Simulation summary

[HSE06] rhombohedral LaAlO₃, Al vacancy defect paired with an O vacancy defect (remark: the host may rearrange around v_Al–v_O(+3); the host may rearrange around v_Al(+2); a lower state of v_Al(+2) may be missing; a level of v_Al–v_O may be missing): E_bind for Fermi level at the valence band maximum (positive means attraction) = 0.81 eV